Crystal & Space group & System & Functional & Remark & Result \\
\hline
Si(100)-(2×1), with one H on each dimer atom & - & etch step (*Si)2(*SiH)SiH + F(g) → (*Si)2(*SiH)Si• + HF(g) (F• taking H), 1.18 nm² cell & HSE06-D3(BJ)//r²SCAN+rVV10 with a CCSD(T) cluster correction & not checked against measurements & reaction energy (from the separated reactants to the separated products) -2.47 eV; reaction energy (from the separated reactants to the adsorbed products, before desorption) -2.56 eV; desorption energy of the gaseous product 0.09 eV \\
CH3CN adsorbed on Ni/Si-terminated NiSi(111) & - & - & detailed balance with unit sticking on rev-vdW-DF2 & this method missed its lab check on binding energies & log10 of the desorption rate constant in s⁻¹ (200 °C) -1.7; log10 of the desorption rate constant in s⁻¹ (300 °C) 1.7; log10 of the desorption rate constant in s⁻¹ (400 °C) 4.1 \\
non-crystalline In–Ga–Zn oxide with [In]:[Ga]:[Zn] = 4:2:3 & - & O atom (bonded to 2 In and 1 Ga; 2.85 Å from the defect) at an O vacancy (charge 0; the missing O was bonded to 3 In and 1 Zn; nearest metals In at 1.8 Å, Zn at 1.8 Å, In at 2.5 Å, In at 3.1 Å and Zn at 3.6 Å) & LAK on r²SCAN geometries & such values missed their lab check; a learned potential made the glass & quadrupole coupling C_Q of ¹⁷O 3.91 MHz \\
dissociative ionization of gaseous MoOS into MoS + O⁺ + 2 e⁻ by electron impact & - & - & CCSD(T)//ωB97X-D3(BJ) & not checked against measurements; a large triples correction & thermochemical threshold energy at 0 K 19.92 eV \\
In-substituted wurtzite AlN (8.33% cation-site substitution) & - & film orientation (0001), biaxial strain +3%, one Al₄₄In₄N₄₈ SQS, switching path: uniform, via layered hexagonal & r2SCAN & not checked against measurements & switching barrier 266.7 meV per formula unit; energy of the reversed state relative to the start, with the dopants left in place 0.1 meV per formula unit; spontaneous polarization (half the charge switched along c) 118.9 μC/cm² \\
am-InGaZnO₄ & - & O atom (neighbours Ga at 1.81 Å (which has 4 O), In at 2.12 Å (6 O), In at 2.32 Å (6 O)), defect-free, melt-quenched sample 5, broadened by 1 eV, energy scale aligned to the experimental peak of ZnO & r²SCAN with a full core hole & such values missed their lab check; a learned potential made the glass & peak energy of the O K-edge absorption (5th of 5 peaks) 545.1 eV \\
AuAl & P2₁/m, monoclinic & substitutional Cl impurity at the Al site, 2e Al sublattice, 1st-neighbour Au at 2.59 Å, β = 92° & RPBE & not checked against measurements; may depend on the cell's size & formation energy relative to that of Cl's most stable site (extreme Au-rich limit, where a native defect costs no energy) 0.23 eV; formation energy relative to that of Cl's most stable site (extreme Al-rich limit, where a native defect costs no energy) 1.95 eV; formation energy relative to that of Cl's most stable site (chemical potentials midway between their two extremes) 1.09 eV \\
the gas-phase dissociation BF(NH3)⁺ → BF⁺ + NH3 & - & - & ωB97M-V//ωB97X-D3(BJ) & not checked against measurements & dissociation energy at 0 K 3.91 eV \\
substitutional defect (O₂)_Se in an unsupported 2H-MoSe₂ monolayer & - & - & HSE06 & a lower bound, as the guest's own compounds aren't counted; not checked against measurements & formation energy when neutral (Mo-rich, with O from O2 gas) -1.66 eV; formation energy when neutral (Se-rich, with O from O2 gas) -0.50 eV \\
bare (100) facet of TiN & - & etch step *NH + HBr(g) → Br (on 1 Ti) + *NH-H (HBr splitting its H-Br bond; once the site has reacted with 1 HBr), in-plane supercell area: 1.16 nm2 & r²SCAN+rVV10 & not checked against measurements & adsorption energy before reaction (negative if bound) -0.74 eV; reaction energy (from the separated reactants to the product) -0.67 eV \\
NH₂N(ads) → NHN(ads) + H(ads) on the Mo(111) surface & - & - & rev-vdW-DF2 & not checked against measurements & reaction energy (each species adsorbed separately) -0.33 eV \\
lutetium nickel borocarbide & I4/mmm, tetragonal & structure optimized with r2SCAN & HSE06 & - & mean Fermi velocity 5.45 ×10⁵ m/s \\
BCl₂(ads) → BCl(ads) + Cl(ads) on the W(110) surface & - & - & RPBE//rev-vdW-DF2 & not checked against measurements & reaction energy (each species adsorbed separately) -1.31 eV \\
densified SiO₂ glass & - & one Cl2 molecule, one amorphous cell, at its Si9O9 ring bottleneck, nearest atom 1.96 Å from the center in the gas-free matrix, minimum penetrant–matrix distance Cl–O 2.59 Å & r²SCAN on r²SCAN+rVV10 geometries & not checked against measurements; the glass is a bond-switching model; for the intact gas, which may also react with the glass & barrier to permeation (highest point of the easiest path through the glass, relative to the free gas) 3.07 eV; barrier to diffusion (highest point of the easiest path through the glass, relative to the lowest site) 2.67 eV \\
N adatom on clean m-HfO₂(1̄11) & - & coverage of 0.76 nm⁻² & ωB97M-V//r²SCAN+rVV10 & not checked against measurements; a bond of the surface opens & adsorption energy (negative if bound) -1.81 eV; adsorption energy (against half a free N2 molecule) 3.19 eV \\
the gas-phase dissociative ionization e⁻ + Si(OH)3(OMe) → Si(OH)2(OMe) + OH⁺ + 2 e⁻ & - & - & PBE0-D3(BJ)//ωB97X-D3(BJ) & not checked against measurements & thermochemical threshold energy at 0 K 18.58 eV \\